First-principles data

formula & case & functional & remark & result \\
\hline
O-precovered W(110) (θ = 0.5 ML, threefold hollows, 2×1 structure) & reaction [C4H9S]* + Hf(NMe2)4 → NMe2* + [C4H9S]Hf(NMe2)3 (Hf(NMe2)4 = tetrakis(dimethylamido)hafnium) at a full inhibitor layer of butanethiol (bound by BuSH → C4H9S* + ½ H2; 5.3 per nm²), less one molecule per cell,, 1.70 nm² cell, gas at 10 Pa & transition-state theory on rev-vdW-DF2//r2SCAN+rVV10 & not checked against measurements; from a constrained structure, not a true saddle; the reference layer relaxed to a lower form; with estimated vibrations & log10 of the rate constant of the reaction from the adsorbed state in s⁻¹ (250 °C) -24.9 \\
amorphous HfO2 with 6.7 OH/nm² & reaction O-H* + Hf(NMe2)4 → O-Hf(NMe2)3* + HNMe2 (Hf(NMe2)4 = tetrakis(dimethylamido)hafnium) at a full inhibitor layer of 1,2-ethanedithiol (bound by ethanedithiol + OH* → C2H5S2* + H2O; 3.3 per nm²), 1.19 nm² cell, gas at 10 Pa & transition-state theory on ωB97M-V//r2SCAN+rVV10 & not checked against measurements; from a constrained structure, not a true saddle; one patch of a glass that a learned potential made; with estimated vibrations & log10 of the rate constant of the reaction from the adsorbed state in s⁻¹ (250 °C) -5.1 \\
bare Mo(110) & reaction AlCl3 → AlCl2* + Cl* at a full inhibitor layer of aniline (bound by aniline → C6H6N* + ½ H2; 2.6 per nm²), 1.54 nm² cell, gas at 10 Pa & transition-state theory on optB88-vdW//r2SCAN+rVV10 & not checked against measurements; the inhibitors move aside, over an unknown barrier; with estimated vibrations & log10 of the rate constant of the reaction from the adsorbed state in s⁻¹ (250 °C) -6.3 \\
amorphous Si3N4 surface with 4.3 NH2 nm⁻² and 4.3 NH nm⁻² & reaction NH2* + OctPO3H2 → C8H18O3P* + NH3 (OctPO3H2 = octylphosphonic acid), 2.33 nm² cell, gas at 10 Pa & transition-state theory on rev-vdW-DF2//r2SCAN+rVV10 & this method missed its lab check on sticking probabilities; its edge-sharing tetrahedra may be unusually reactive; one patch of a glass that a learned potential made; the slab has a lower form & log10 of the rate constant of the reaction from the adsorbed state in s⁻¹ (250 °C) 5.0; log10 of the reaction probability per collision (250 °C) -0.6 \\
W native oxide, modeled as a-WO3 with 4.1 OH/nm² & reaction Mo(NMe2)4 → Mo(NMe2)3* + NMe2* (Mo(NMe2)4 = tetrakis(dimethylamido)molybdenum), 1.46 nm² cell, gas at 10 Pa & transition-state theory on optB88-vdW//r2SCAN+rVV10 & r2SCAN+rVV10 missed its lab check on sticking probabilities; from a constrained structure, not a true saddle; its electronic state is in doubt; one patch of a glass that a learned potential made; with estimated vibrations & log10 of the rate constant of the reaction from the adsorbed state in s⁻¹ (250 °C) 10.2 \\
Ru(0001) (clean surface) & reaction RuO4 → RuO4* (between the inhibitors) at a full inhibitor layer of 1-octanethiol (bound by OctSH → C8H17S* + ½ H2; 5.7 per nm²), 1.57 nm² cell, gas at 10 Pa & transition-state theory on rev-vdW-DF2//r2SCAN+rVV10 & not checked against measurements; from a constrained structure, not a true saddle; the adsorbed precursor is ionized, so this holds only at about one per cell; the inhibitors move aside, over an unknown barrier; the top may be a constrained point on the way into the layer; with estimated vibrations & log10 of the rate constant of the reaction from the adsorbed state in s⁻¹ (250 °C) 2.3 \\
amorphous Al2O3 with 7.2 OH/nm² & reaction [C6H6N]* + MoO2Br2 → Br* + [C6H6N]MoO2Br at a full inhibitor layer of aniline (bound by aniline + OH* → C6H6N* + H2O; 4.5 per nm²), 1.11 nm² cell, gas at 10 Pa & transition-state theory on rev-vdW-DF2//r2SCAN+rVV10 & not checked against measurements; from a constrained structure, not a true saddle; one patch of a glass that a learned potential made; the slab has a lower form; the top may be a constrained point on the way into the layer; with estimated vibrations & log10 of the rate constant of the reaction from the adsorbed state in s⁻¹ (400 °C) -0.9 \\
Cu(111) (clean surface) & reaction [C6H6N]* + AlHMe2 → Me* + [C6H6N]AlHMe (AlHMe2 = hydridodimethylaluminium) at a full inhibitor layer of aniline (bound by aniline → C6H6N* + ½ H2; 5.4 per nm²), 1.48 nm² cell, gas at 10 Pa & transition-state theory on optB88-vdW//r2SCAN+rVV10 & not checked against measurements; a lower path may exist; an inhibitor lifts off the surface, over an unknown barrier; from a constrained structure, not a true saddle; includes a rearrangement of the surface; its electronic state is in doubt; the top may be a constrained point on the way into the layer; with estimated vibrations & log10 of the rate constant of the reaction from the adsorbed state in s⁻¹ (250 °C) -22.9 \\
methylated amorphous SiO2 (a model of SiOCH), with 2.8 Si-CH3 and 1.4 OH per nm², carrying the product of Mo(CO)6 → Mo(CO)5* + CO & reaction Mo(CO)5* + H2 → Mo(CO)4(H2)* + CO, 1.45 nm² cell, gas at 10 Pa & transition-state theory on rev-vdW-DF2//r2SCAN+rVV10 & not checked against measurements; one patch of a glass that a learned potential made; the ligand could probably leave far faster unaided; the slab may have a lower form & log10 of the rate constant of the reaction from the adsorbed state in s⁻¹ (250 °C) 1.0 \\
bare TiN(100) surface & reaction CCTBA → Co2(CO)6* + C6H10* (CCTBA = dicobalt hexacarbonyl tert-butylacetylene) at a full inhibitor layer of butanethiol (bound by BuSH → C4H9S* + ½ H2; 5.6 per nm²), 1.78 nm² cell, gas at 10 Pa & transition-state theory on optB88-vdW//r2SCAN+rVV10 & not checked against measurements; a structure isn't fully relaxed; a surface atom is drawn up, over an unknown barrier; from a constrained structure, not a true saddle; its electronic state is in doubt; the reference layer relaxed to a lower form; with estimated vibrations & log10 of the rate constant of the reaction from the adsorbed state in s⁻¹ (250 °C) -51.6 \\
wurtzite-structure (B4) CoO(0001) with 5.7 bridging OH per nm², standing in for the native oxide of cobalt & reaction O-H* + HfCp2Me2 → O-Hf(C5H5)Me2* + CpH (HfCp2Me2 = bis(cyclopentadienyl)dimethylhafnium), 1.40 nm² cell, gas at 10 Pa & transition-state theory on HSE06-D3(BJ)//r2SCAN+rVV10 & r2SCAN+rVV10 missed its lab check on sticking probabilities; a lower path may exist; with estimated vibrations & log10 of the rate constant of the reaction from the adsorbed state in s⁻¹ (250 °C) 4.0 \\
Si(100)-(2×1), with one H on each dimer atom, carrying the product of Ru(PhEt)(Et-chd) → Ru(PhEt)* + Et-chd & reaction RuH(PhEt)* + H2 → RuH2(PhEt·H)*, 1.18 nm² cell, gas at 10 Pa & transition-state theory on rev-vdW-DF2//r2SCAN+rVV10 & not checked against measurements; a lower path may exist; the precursor's own reaction is doubtful; with estimated vibrations & log10 of the rate constant of the reaction from the adsorbed state in s⁻¹ (250 °C) 0.5 \\
bare Co(0001) & reaction [C4H9O3P]H* + MoO2Cl2 → [C4H9O3P]MoOCl2(OH)* at a full inhibitor layer of butylphosphonic acid (bound by BuPO3H2 → PC4H10O3* + ½ H2; 5.4 per nm²), 1.47 nm² cell, gas at 10 Pa & transition-state theory on optB88-vdW//r2SCAN+rVV10 & not checked against measurements; a higher saddle may lie on the way; an unconfirmed saddle; with estimated vibrations & log10 of the rate constant of the reaction from the adsorbed state in s⁻¹ (400 °C) -6.2 \\
amorphous MoO3 with 4.1 OH per nm² (a model of molybdenum's native oxide) & reaction [C5H5N]* + Ru(tmm)(CO)3 → [C5H5N]Ru(tmm)(CO)2* + CO (Ru(tmm)(CO)3 = tricarbonyl(trimethylenemethane)ruthenium) at a full inhibitor layer of pyridine (bound by pyridine → C5H4N* + H*; 2.0 per nm²), less one molecule per cell,, 1.46 nm² cell, gas at 10 Pa & transition-state theory on optB88-vdW//r2SCAN+rVV10 & not checked against measurements; a structure isn't fully relaxed; from a constrained structure, not a true saddle; one patch of a glass that a learned potential made; with estimated vibrations & log10 of the rate constant of the reaction from the adsorbed state in s⁻¹ (250 °C) -10.0 \\